Relaxed structures from a DFT study of Bi on Zr's site in ZrO2 (P21/c)

They can include metastable forms and reference structures, such as a clean host or a free molecule. Learned potentials proposed many of the starting structures, and made any amorphous part.

A periodic cell (BiO96Zr47, charge -1), relaxed in HSE06:
144
Lattice="-4.2917 -10.4497 -5.2508 4.2917 -10.4497 5.2508 -11.1685 5.2249 5.2802" pbc="T T T"
Zr -3.404 -10.23 -3.733
O -4.965 -9.099 -2.742
O -4.515 -11.795 -2.498
O -4.504 -6.565 -2.493
O -2.632 -14.788 -1.827
O -7.775 -9.562 -1.82
O -2.64 -9.542 -1.836
O -2.645 -4.356 -1.789
Zr -6.062 -10.668 -1.518
Zr -6.064 -5.441 -1.507
Zr -3.816 -13.284 -1.101
Zr -8.968 -8.058 -1.095
Zr -3.828 -8.053 -1.089
O -2.101 -17.386 -0.783
O -7.245 -12.18 -0.801
O -2.115 -12.18 -0.796
O -12.418 -6.938 -0.769
O -7.25 -6.947 -0.778
O -2.114 -6.942 -0.786
O -0.237 -19.634 -0.128
O -5.385 -14.415 -0.124
O -10.519 -9.181 -0.148
O -5.386 -9.177 -0.111
O -0.238 -9.124 -0.142
O -10.527 -3.969 -0.103
O -5.388 -3.958 -0.095
O -0.246 -3.95 -0.124
O -0.351 -14.497 -0.006
O -4.926 -11.712 0.127
O -10.067 -6.506 0.1
O -4.929 -6.493 0.137
O 0.107 -11.601 0.185
O -3.093 -13.929 0.819
O -8.21 -8.729 0.813
O -3.053 -8.732 0.798
O -13.357 -3.524 0.817
O -8.198 -3.497 0.811
O -3.063 -3.491 0.818
Zr -1.336 -18.057 1.098
Zr -6.473 -12.85 1.106
Zr -1.353 -12.843 1.115
Zr -11.657 -7.612 1.11
Zr -6.504 -7.612 1.121
Zr -1.338 -7.615 1.094
Zr -11.654 -2.382 1.125
Zr -6.493 -2.388 1.115
Zr -1.342 -2.391 1.103
Zr -4.244 -15.455 1.533
Zr 0.885 -15.456 1.55
Zr -9.399 -10.248 1.527
Zr -4.247 -10.225 1.54
Zr 0.895 -10.206 1.532
Zr -9.422 -5.005 1.538
Zr -4.242 -5.002 1.535
Zr 0.906 -5.007 1.529
Zr -4.242 0.225 1.53
O -2.529 -16.56 1.842
O -7.659 -11.376 1.813
O -2.532 -6.111 1.83
O -7.683 -0.894 1.849
O -2.531 -0.883 1.829
O -2.55 -11.341 1.853
O -12.939 -6.165 1.867
O -7.7 -6.125 1.859
O -11.051 -9.202 2.399
O -5.808 -14.339 2.518
O -5.81 -9.104 2.52
O -0.663 -9.101 2.504
O -5.799 -3.866 2.517
O -0.663 -3.883 2.502
O -10.971 -3.832 2.525
O -5.804 1.344 2.498
O -0.671 -14.318 2.558
O -10.619 -6.426 2.626
O -5.343 -17.023 2.748
O -0.21 -6.571 2.75
O -10.516 -11.819 2.766
O -5.336 -11.805 2.759
O -0.213 -11.791 2.777
O -5.351 -6.559 2.76
O -10.503 -1.32 2.775
O -5.352 -1.337 2.765
O -8.626 -14.79 3.441
O -3.486 -14.789 3.44
O -8.606 -9.695 3.397
O -3.484 -9.549 3.432
O 1.67 -9.545 3.432
O -8.642 -4.337 3.439
O -3.487 -4.341 3.434
O -8.62 0.905 3.434
Zr -6.911 -15.904 3.739
Zr -6.904 -10.697 3.731
Zr -1.774 -10.67 3.735
Zr -12.112 -5.43 3.742
Zr -6.888 -5.411 3.74
Zr -1.77 -5.449 3.73
Zr -6.919 -0.221 3.741
Zr -12.065 -10.663 3.753
Zr -12.085 -0.222 3.759
Zr -9.828 -13.291 4.177
Zr -4.672 -13.29 4.174
Zr 0.466 -13.282 4.165
Zr -4.681 -8.052 4.177
Bi -9.765 -8.024 4.193
Zr 0.48 -8.049 4.158
Zr -9.834 -2.827 4.164
Zr -4.667 -2.828 4.165
Zr -9.834 2.381 4.183
O -8.095 -12.206 4.469
O -2.962 -12.168 4.471
O 2.182 -12.17 4.457
O -2.948 -6.955 4.46
O -7.923 -6.917 4.537
O -8.118 -1.709 4.483
O -1.08 -9.179 5.129
O -6.236 -3.948 5.149
O -6.228 -9.192 5.16
O -10.913 -11.753 5.402
O -5.779 -11.731 5.4
O -0.639 -11.716 5.392
O -5.682 -6.488 5.43
O -0.627 -6.493 5.378
O -10.949 -1.254 5.398
O -5.788 -1.281 5.389
O -10.958 3.955 5.396
O -3.899 -3.513 6.05
O -3.897 -8.74 6.059
O 1.238 -8.72 6.055
O -9.067 -3.513 6.06
O -9.083 1.705 6.055
O -9.017 -8.76 6.19
Zr -7.307 -7.602 6.417
Zr -2.193 -7.619 6.357
Zr -7.362 -2.393 6.38
Zr -5.104 -10.232 6.799
Zr -5.086 -4.996 6.799
O -8.559 -11.363 7.126
O -8.557 -6.117 7.114
O -3.374 -6.122 7.104
O -8.584 -0.934 7.12
O -6.654 -9.11 7.799
O -6.672 -3.894 7.776
O -6.218 -6.569 8.034
Zr -7.793 -5.447 9.003

A periodic cell (BiO96Zr47, charge +1), relaxed in HSE06:
144
Lattice="-4.2917 -10.4497 -5.2508 4.2917 -10.4497 5.2508 -11.1685 5.2249 5.2802" pbc="T T T"
Zr -3.367 -10.242 -3.702
O -4.939 -9.099 -2.758
O -4.492 -11.794 -2.483
O -4.502 -6.558 -2.493
O -2.615 -14.785 -1.829
O -2.616 -9.557 -1.824
O -7.766 -9.545 -1.831
O -2.615 -4.314 -1.843
Zr -6.062 -10.668 -1.513
Zr -6.068 -5.446 -1.508
Zr -3.81 -13.29 -1.087
Zr -8.964 -8.059 -1.085
Zr -3.816 -8.056 -1.097
O -2.11 -17.394 -0.784
O -7.257 -12.155 -0.774
O -2.1 -12.173 -0.787
O -12.414 -6.938 -0.76
O -7.259 -6.937 -0.774
O -2.109 -6.93 -0.787
O -0.228 -19.672 -0.149
O -5.38 -14.407 -0.108
O -0.222 -14.417 -0.124
O -10.531 -9.177 -0.105
O -5.375 -9.176 -0.119
O -0.237 -9.182 -0.13
O -10.542 -3.954 -0.102
O -0.222 -3.964 -0.116
O -5.378 -3.95 -0.121
O -4.923 -11.718 0.138
O -10.079 -6.493 0.143
O -4.929 -6.489 0.137
O -3.05 -13.963 0.803
O -8.198 -8.739 0.804
O -3.048 -8.727 0.796
O -13.383 -3.497 0.818
O -8.203 -3.51 0.804
O -3.044 -3.496 0.776
Zr -1.36 -18.05 1.119
Zr -6.483 -12.832 1.115
Zr -1.346 -12.846 1.104
Zr -11.632 -7.621 1.124
Zr -6.491 -7.612 1.117
Zr -1.348 -7.602 1.104
Zr -11.644 -2.389 1.131
Zr -6.494 -2.388 1.112
Zr -1.33 -2.399 1.137
Zr 0.905 -15.46 1.527
Zr -4.257 -15.448 1.544
Zr -9.392 -10.23 1.541
Zr -4.239 -10.224 1.532
Zr 0.855 -10.223 1.483
Zr -9.396 -5.002 1.544
Zr -4.245 -4.993 1.531
Zr 0.906 -5.01 1.532
Zr -4.241 0.218 1.535
O -2.546 -16.577 1.85
O -2.526 -11.341 1.839
O -2.538 -6.112 1.843
O -2.53 -0.9 1.847
O -7.688 -11.353 1.857
O -12.837 -6.128 1.868
O -7.688 -6.122 1.856
O -7.687 -0.9 1.855
O -5.816 -14.33 2.52
O -0.659 -14.331 2.508
O -10.961 -9.117 2.525
O -5.805 -9.106 2.515
O -0.639 -9.097 2.506
O -10.967 -3.883 2.525
O -5.81 -3.879 2.511
O -0.654 -3.882 2.516
O -5.808 1.34 2.517
O -0.203 -11.792 2.746
O -5.367 -17.016 2.765
O -10.509 -11.806 2.766
O -5.353 -11.79 2.764
O -10.508 -6.575 2.771
O -5.356 -6.562 2.769
O -0.213 -6.558 2.76
O -10.516 -1.341 2.774
O -5.353 -1.34 2.758
O -8.637 -14.769 3.423
O -3.484 -14.775 3.427
O -8.628 -9.554 3.433
O 1.636 -9.56 3.411
O -3.471 -9.544 3.423
O -8.634 -4.326 3.436
O -3.475 -4.312 3.417
O -8.626 0.893 3.44
Zr -6.912 -10.667 3.737
Zr -1.772 -10.673 3.737
Zr -6.924 -5.444 3.743
Zr -1.778 -5.438 3.738
Zr -6.913 -0.22 3.742
Zr -6.925 -15.899 3.75
Zr -12.075 -10.679 3.752
Zr -12.075 -5.455 3.751
Zr -12.081 -0.22 3.756
Zr 0.457 -13.288 4.142
Zr -9.796 -13.264 4.17
Zr -4.679 -13.284 4.168
Zr -9.83 -8.07 4.167
Zr -4.668 -8.056 4.161
Zr 0.454 -8.027 4.177
Zr -9.834 -2.834 4.171
Zr -4.675 -2.825 4.158
Zr -9.814 2.365 4.198
O -8.112 -12.162 4.484
O -2.968 -12.161 4.471
O 2.208 -12.162 4.471
O -8.121 -6.942 4.483
O -2.968 -6.931 4.479
O -8.125 -1.712 4.481
O -6.242 -9.176 5.143
O -1.093 -9.176 5.138
O -6.234 -3.952 5.143
O -10.949 -11.742 5.406
O -5.791 -11.717 5.397
O -0.634 -11.719 5.378
O -10.941 -6.498 5.397
O -5.787 -6.499 5.41
O -0.634 -6.499 5.388
O -10.944 -1.275 5.407
O -5.792 -1.267 5.387
O -10.934 3.939 5.435
O 1.245 -8.74 6.04
O -3.902 -3.51 6.048
O -9.062 -8.741 6.059
O -3.91 -8.739 6.055
O -9.072 -3.519 6.062
O -9.058 1.707 6.073
Zr -7.35 -7.65 6.346
Zr -2.203 -7.624 6.37
Zr -7.37 -2.382 6.353
Zr -5.1 -10.232 6.797
Zr -5.077 -4.994 6.771
O -8.552 -11.345 7.113
O -8.562 -6.119 7.101
O -3.408 -6.133 7.109
O -8.554 -0.904 7.115
O -6.657 -9.094 7.776
O -6.694 -3.89 7.776
O -6.239 -6.55 8.052
Bi -7.798 -5.417 8.969

A periodic cell (BiO96Zr47, charge +1), relaxed in HSE06:
144
Lattice="-4.2917 -10.4497 -5.2508 4.2917 -10.4497 5.2508 -11.1685 5.2249 5.2802" pbc="T T T"
Zr -3.387 -10.227 -3.731
O -4.947 -9.105 -2.747
O -4.489 -11.791 -2.495
O -4.496 -6.565 -2.496
O -2.617 -14.776 -1.84
O -2.626 -9.551 -1.833
O -7.769 -9.547 -1.827
O -2.616 -4.332 -1.835
Zr -6.059 -10.67 -1.517
Zr -6.07 -5.447 -1.515
Zr -3.818 -13.287 -1.096
Zr -8.968 -8.061 -1.089
Zr -3.825 -8.054 -1.088
O -2.113 -17.395 -0.791
O -7.261 -12.152 -0.767
O -2.103 -12.159 -0.773
O -12.415 -6.946 -0.777
O -7.265 -6.933 -0.772
O -2.109 -6.944 -0.783
O -0.208 -14.388 -0.152
O -0.222 -19.629 -0.125
O -5.378 -14.402 -0.112
O -10.539 -9.183 -0.119
O -5.385 -9.178 -0.112
O -0.23 -9.195 -0.116
O -5.376 -3.954 -0.124
O -0.23 -3.965 -0.12
O -10.53 -3.947 -0.108
O -4.926 -11.718 0.139
O -4.931 -6.497 0.132
O -10.091 -6.489 0.156
O -3.041 -13.972 0.794
O -8.209 -8.739 0.802
O -3.051 -8.74 0.796
O -13.356 -3.509 0.818
O -8.193 -3.517 0.799
O -3.048 -3.511 0.792
Zr -1.349 -18.07 1.103
Zr -6.494 -12.831 1.119
Zr -1.37 -12.834 1.128
Zr -11.663 -7.631 1.1
Zr -6.498 -7.618 1.115
Zr -1.343 -7.62 1.109
Zr -11.644 -2.4 1.123
Zr -6.481 -2.388 1.105
Zr -1.341 -2.39 1.107
Zr -4.253 -15.458 1.536
Zr -9.409 -10.238 1.512
Zr -4.254 -10.22 1.536
Zr 0.924 -10.222 1.546
Zr -9.38 -4.989 1.531
Zr -4.238 -5.006 1.527
Zr 0.893 -5.01 1.527
Zr -4.245 0.222 1.536
Zr 0.904 -15.489 1.552
O -2.541 -16.579 1.846
O -2.545 -11.346 1.849
O -2.536 -6.125 1.844
O -7.688 -0.903 1.846
O -2.535 -0.902 1.848
O -7.694 -11.334 1.873
O -12.816 -6.11 1.861
O -7.693 -6.128 1.859
O -5.81 -14.328 2.515
O -0.658 -14.339 2.488
O -10.973 -9.124 2.494
O -5.817 -9.107 2.521
O -0.654 -9.107 2.513
O -10.958 -3.906 2.524
O -5.812 -3.888 2.509
O -0.66 -3.881 2.509
O -5.811 1.341 2.513
O -5.362 -17.015 2.768
O -10.517 -11.802 2.765
O -5.362 -11.788 2.771
O -0.212 -11.792 2.753
O -10.51 -6.611 2.798
O -5.355 -6.565 2.762
O -0.208 -6.566 2.756
O -10.516 -1.357 2.773
O -5.357 -1.348 2.757
O -8.63 -14.769 3.438
O -3.479 -14.773 3.422
O -8.655 -9.551 3.429
O 1.678 -9.551 3.418
O -3.483 -9.548 3.429
O -8.628 -4.333 3.433
O -3.479 -4.323 3.423
O -8.638 0.887 3.436
Zr -6.924 -15.895 3.747
Zr -12.094 -10.698 3.731
Zr -1.771 -10.667 3.741
Zr -6.899 -5.415 3.722
Zr -1.774 -5.446 3.738
Zr -6.927 -0.229 3.735
Zr -6.905 -10.677 3.759
Zr -12.111 -5.429 3.76
Zr -12.075 -0.235 3.763
Zr -9.827 -13.283 4.174
Zr -4.674 -13.284 4.16
Zr 0.482 -13.283 4.152
Zr -4.675 -8.058 4.164
Zr 0.466 -8.06 4.158
Bi -9.817 -8.03 4.211
Zr -9.831 -2.843 4.177
Zr -4.666 -2.829 4.16
Zr -9.832 2.38 4.179
O -8.124 -12.153 4.493
O -2.965 -12.163 4.473
O 2.19 -12.164 4.464
O -8.081 -6.948 4.489
O -2.974 -6.935 4.477
O -8.122 -1.724 4.478
O -1.095 -9.179 5.139
O -6.232 -3.946 5.139
O -6.244 -9.181 5.154
O -10.959 -11.708 5.404
O -5.788 -11.72 5.393
O -0.632 -11.718 5.381
O -10.921 -6.504 5.402
O -5.807 -6.486 5.396
O -0.64 -6.497 5.386
O -10.945 -1.281 5.406
O -5.792 -1.271 5.384
O -10.939 3.953 5.407
O 1.242 -8.741 6.042
O -9.053 -8.733 6.079
O -3.92 -8.73 6.062
O -9.06 -3.518 6.065
O -3.908 -3.501 6.058
O -9.07 1.707 6.062
Zr -7.301 -7.612 6.418
Zr -2.206 -7.616 6.369
Zr -7.352 -2.399 6.367
Zr -5.1 -10.236 6.796
Zr -5.097 -4.991 6.796
O -8.553 -11.355 7.121
O -8.543 -6.133 7.117
O -3.398 -6.117 7.105
O -8.558 -0.906 7.108
O -6.673 -9.112 7.784
O -6.67 -3.889 7.773
O -6.209 -6.572 8.03
Zr -7.781 -5.447 9.01

A periodic cell (BiO96Zr47, net moment 1 μB), relaxed in HSE06:
144
Lattice="-4.2917 -10.4497 -5.2508 4.2917 -10.4497 5.2508 -11.1685 5.2249 5.2802" pbc="T T T"
Zr -3.396 -10.228 -3.732
O -4.958 -9.102 -2.744
O -4.501 -11.793 -2.497
O -4.5 -6.565 -2.495
O -2.625 -14.784 -1.832
O -7.773 -9.556 -1.823
O -2.635 -9.547 -1.834
O -2.631 -4.345 -1.813
Zr -6.061 -10.669 -1.518
Zr -6.068 -5.444 -1.511
Zr -3.816 -13.286 -1.098
Zr -8.969 -8.059 -1.093
Zr -3.827 -8.054 -1.089
O -2.107 -17.391 -0.788
O -7.253 -12.167 -0.785
O -2.109 -12.17 -0.787
O -12.416 -6.944 -0.776
O -7.258 -6.941 -0.776
O -2.112 -6.942 -0.786
O -0.231 -19.633 -0.126
O -5.382 -14.409 -0.118
O -0.282 -14.446 -0.071
O -10.529 -9.183 -0.135
O -5.386 -9.178 -0.112
O -0.236 -9.156 -0.131
O -10.529 -3.96 -0.105
O -5.383 -3.957 -0.109
O -0.238 -3.958 -0.122
O -4.926 -11.715 0.132
O -10.08 -6.497 0.126
O -4.931 -6.495 0.134
O -3.068 -13.948 0.808
O -8.211 -8.733 0.808
O -3.053 -8.735 0.798
O -13.359 -3.514 0.818
O -8.197 -3.508 0.806
O -3.056 -3.501 0.805
Zr -1.343 -18.064 1.101
Zr -6.483 -12.842 1.111
Zr -1.359 -12.838 1.121
Zr -11.66 -7.621 1.105
Zr -6.502 -7.615 1.117
Zr -1.34 -7.617 1.101
Zr -11.651 -2.391 1.123
Zr -6.489 -2.389 1.109
Zr -1.342 -2.391 1.105
Zr -4.248 -15.456 1.534
Zr -9.404 -10.245 1.517
Zr -4.25 -10.223 1.537
Zr 0.908 -10.214 1.538
Zr -9.404 -4.999 1.535
Zr -4.24 -5.005 1.531
Zr 0.9 -5.008 1.528
Zr -4.244 0.223 1.533
Zr 0.892 -15.473 1.551
O -2.534 -16.568 1.842
O -7.676 -11.357 1.841
O -2.545 -11.342 1.848
O -2.534 -6.118 1.837
O -7.686 -0.898 1.846
O -2.533 -0.892 1.838
O -12.873 -6.13 1.859
O -7.697 -6.125 1.858
O -11.015 -9.166 2.441
O -5.81 -14.334 2.516
O -0.666 -14.329 2.525
O -5.813 -9.106 2.52
O -0.659 -9.104 2.508
O -10.967 -3.87 2.523
O -5.806 -3.877 2.513
O -0.662 -3.882 2.506
O -5.808 1.342 2.505
O -10.564 -6.51 2.708
O -5.353 -17.019 2.757
O -10.518 -11.812 2.765
O -5.348 -11.798 2.764
O -0.213 -11.792 2.766
O -5.353 -6.563 2.761
O -0.21 -6.569 2.752
O -10.51 -1.339 2.773
O -5.356 -1.343 2.76
O -8.629 -14.781 3.44
O -3.484 -14.783 3.432
O -8.629 -9.637 3.412
O -3.485 -9.55 3.431
O 1.673 -9.549 3.426
O -8.637 -4.335 3.436
O -3.484 -4.333 3.429
O -8.631 0.894 3.435
Zr -6.918 -15.9 3.742
Zr -12.078 -10.681 3.743
Zr -6.902 -10.689 3.745
Zr -1.773 -10.669 3.737
Zr -6.893 -5.411 3.73
Zr -1.772 -5.448 3.733
Zr -6.924 -0.225 3.737
Zr -12.111 -5.429 3.753
Zr -12.081 -0.228 3.76
Zr -9.828 -13.287 4.175
Zr -4.673 -13.289 4.167
Zr 0.473 -13.283 4.159
Zr -4.679 -8.056 4.169
Zr 0.472 -8.055 4.158
Bi -9.789 -8.029 4.201
Zr -9.833 -2.835 4.17
Zr -4.667 -2.828 4.162
Zr -9.833 2.38 4.182
O -8.107 -12.183 4.479
O -2.964 -12.167 4.471
O 2.186 -12.169 4.46
O -7.997 -6.931 4.514
O -2.962 -6.945 4.468
O -8.12 -1.718 4.48
O -1.088 -9.18 5.133
O -6.234 -3.947 5.143
O -6.237 -9.187 5.156
O -10.935 -11.733 5.403
O -5.783 -11.727 5.395
O -0.636 -11.718 5.386
O -5.748 -6.487 5.412
O -0.634 -6.495 5.381
O -10.995 -6.432 5.437
O -10.947 -1.267 5.401
O -5.79 -1.277 5.385
O -10.949 3.954 5.402
O 1.239 -8.73 6.05
O -9.036 -8.744 6.139
O -3.911 -8.734 6.061
O -9.065 -3.515 6.063
O -3.904 -3.507 6.054
O -9.077 1.708 6.06
Zr -7.301 -7.606 6.42
Zr -2.2 -7.617 6.362
Zr -7.358 -2.396 6.374
Zr -5.103 -10.234 6.797
Zr -5.092 -4.992 6.797
O -8.556 -11.357 7.121
O -8.549 -6.124 7.115
O -3.387 -6.119 7.102
O -8.57 -0.919 7.113
O -6.665 -9.111 7.791
O -6.672 -3.892 7.774
O -6.213 -6.57 8.033
Zr -7.788 -5.447 9.007
